Calculated properties

- K$_4$Mg$_2$SiSn [Amm2, orthorhombic]: PBEsol+D3(BJ) (remark: doubtful: the gap is so narrow that the bands may be inverted) directional harmonic mean hole mass ⟨1/m$_h$*⟩⁻¹ 0.852 m₀
- CdZnSnO4 [Pmma], -3% uniaxial strain along [001]: r²SCAN (remark: doubtful) directional harmonic mean hole mass ⟨1/m$_h$*⟩⁻¹ 3.274 m₀
- Ti3Si5C8 [P3m1]: MGGAC (remark: doubtful) directional harmonic mean hole mass ⟨1/m$_h$*⟩⁻¹ 1.157 m₀
- C6N6O3 [P21], +2.25% biaxial strain in the (001) plane, other dimensions held: PBEsol+D3 (remark: doubtful) directional harmonic mean hole mass ⟨1/m$_h$*⟩⁻¹ 6.401 m₀
- CO$_2$ [Pbcn, orthorhombic]: r²SCAN+D3(BJ) (remark: doubtful) directional harmonic mean hole mass ⟨1/m$_h$*⟩⁻¹ 3.280 m₀
- AgCu$_3$Nb$_4$O$_{12}$ [P1, triclinic], pressure: 5 GPa: PBEsol directional harmonic mean hole mass ⟨1/m$_h$*⟩⁻¹ 2.569 m₀
- Bi$_4$Br$_2$Ru [I4/m, tetragonal], +2% equibiaxial strain in (110): rev-vdW-DF2 (remark: doubtful: the cells may differ in a second way, such as a distortion that only some of them made, so their differences needn't come from the stated change) directional harmonic mean hole mass ⟨1/m$_h$*⟩⁻¹ 2.638 m₀, strain energy 2.215 meV per atom, mean in-plane stress σ$_∥$ (positive = tensile) 0.700 GPa
- C$_3$H$_3$BrN$_2$O$_3$ [P2$_1$/m, monoclinic]: r²SCAN+D3(BJ) (remark: doubtful) directional harmonic mean hole mass ⟨1/m$_h$*⟩⁻¹ 2.803 m₀
- Cd$_3$S$_2$Se [R3m, rhombohedral]: PBEsol directional harmonic mean hole mass ⟨1/m$_h$*⟩⁻¹ 0.249 m₀, Voigt–Reuss–Hill shear modulus 16.53 GPa, Hill-averaged Young's modulus 45.27 GPa, elastic constant C$_{11}$ 81.40 GPa, elastic constant C$_{12}$ 49.09 GPa
- CdPb$_4$S$_2$Se$_3$ [R3m, rhombohedral]: r²SCAN directional harmonic mean hole mass ⟨1/m$_h$*⟩⁻¹ 0.247 m₀
- GeLaN$_2$O$_2$Y [P3m1, trigonal]: LDA directional harmonic mean hole mass ⟨1/m$_h$*⟩⁻¹ 1.900 m₀
- Li$_3$NbO$_4$ [P2/c, monoclinic]: HSE06 (remark: doubtful) directional harmonic mean hole mass ⟨1/m$_h$*⟩⁻¹ 1.755 m₀
- CaPbSnSrTe$_4$ [P2/m, monoclinic], ε = +3% along [010], all other strain components zero: r²SCAN directional harmonic mean hole mass ⟨1/m$_h$*⟩⁻¹ 0.318 m₀
- CsSrCaO6Br [R3]: r²SCAN (remark: doubtful) directional harmonic mean hole mass ⟨1/m$_h$*⟩⁻¹ 3.816 m₀
- C$_{20}$H$_{16}$Br$_2$ [P$\bar{1}$, triclinic], +1.5% equibiaxial strain in (001): r²SCAN+rVV10 (remark: doubtful) directional harmonic mean hole mass ⟨1/m$_h$*⟩⁻¹ 5.045 m₀
- Br$_4$C [Fdd2, orthorhombic]: rev-vdW-DF2 directional harmonic mean hole mass ⟨1/m$_h$*⟩⁻¹ 2.538 m₀
- C$_9$H$_9$ClN$_2$O$_2$ [P$\bar{1}$, triclinic], +0.8% equibiaxial strain in (001): r²SCAN+D3(BJ) directional harmonic mean hole mass ⟨1/m$_h$*⟩⁻¹ 2.726 m₀, strain energy 0.063 meV per atom, mean in-plane stress σ$_∥$ (positive = tensile) 0.157 GPa
- Nb$_2$O$_5$ [P$\bar{1}$, triclinic], pressure: 4 GPa: r²SCAN+D3(BJ) directional harmonic mean hole mass ⟨1/m$_h$*⟩⁻¹ 1.910 m₀
- B$_4$CCl$_6$O [R3m, rhombohedral], +4.5% [0001]/[11$\bar{2}$0] shear strain: r²SCAN (remark: doubtful) directional harmonic mean hole mass ⟨1/m$_h$*⟩⁻¹ 4.292 m₀
- C$_6$H$_6$In$_2$F$_2$Se$_4$ [P$\bar{1}$, triclinic], pressure: 1 GPa: r²SCAN+D4 (remark: doubtful) directional harmonic mean hole mass ⟨1/m$_h$*⟩⁻¹ 2.540 m₀
- AgH$_4$NTe$_4$W [I$\bar{4}$, tetragonal]: r²SCAN+D3(BJ) directional harmonic mean hole mass ⟨1/m$_h$*⟩⁻¹ 0.657 m₀, median of the optical transition energies 2.410 eV
- As4Te3S3 [Cm]: r²SCAN+D4 (remark: doubtful) directional harmonic mean hole mass ⟨1/m$_h$*⟩⁻¹ 0.594 m₀
- CH2ClI [Pna21], +1% biaxial strain in the (001) plane, other dimensions held: r²SCAN+D3(BJ) directional harmonic mean hole mass ⟨1/m$_h$*⟩⁻¹ 2.815 m₀
- C27H22N2O [P-1]: rVV10 directional harmonic mean hole mass ⟨1/m$_h$*⟩⁻¹ 2.602 m₀
- CaMnF6 [P312]: OFR2 (remark: doubtful) directional harmonic mean hole mass ⟨1/m$_h$*⟩⁻¹ 5.375 m₀
- C8H12S4 [P-1], at 3 GPa: mBEEF (remark: doubtful) directional harmonic mean hole mass ⟨1/m$_h$*⟩⁻¹ 2.420 m₀
- AsHRb$_2$Si [P2$_1$/m, monoclinic]: r²SCAN directional harmonic mean hole mass ⟨1/m$_h$*⟩⁻¹ 0.561 m₀, Voigt–Reuss–Hill shear modulus 7.96 GPa, Hill-averaged Young's modulus 21.43 GPa, Voigt-Reuss-Hill Poisson ratio ν$_{VRH}$ 0.346, polycrystalline P-wave velocity 3.204 km s⁻¹
- C$_{16}$H$_4$Br$_4$N$_4$ [P$\bar{1}$, triclinic], (100) biaxial strain, ε$_∥$ = +3.6%, ε$_⊥$ = 0: rVV10 (remark: doubtful) directional harmonic mean hole mass ⟨1/m$_h$*⟩⁻¹ 1.522 m₀
- MgO$_6$Sn$_2$Zn [R3, rhombohedral]: LDA directional harmonic mean hole mass ⟨1/m$_h$*⟩⁻¹ 1.961 m₀
- ClGdO$_4$Sb$_2$ [P4/mmm, tetragonal]: PBEsol directional harmonic mean hole mass ⟨1/m$_h$*⟩⁻¹ 0.756 m₀
- O3-CrLiO$_2$, ε = +1.6% along [0001], all other strain components zero: PBEsol (remark: not the ground state; doubtful) directional harmonic mean hole mass ⟨1/m$_h$*⟩⁻¹ 3.700 m₀
- Y2HfO5 [Cmcm], +2.4% biaxial strain in the (001) plane, other dimensions held: PBEsol directional harmonic mean hole mass ⟨1/m$_h$*⟩⁻¹ 1.688 m₀, strain energy 18.50 meV per atom, mean in-plane stress σ$_∥$ (positive = tensile) 7.946 GPa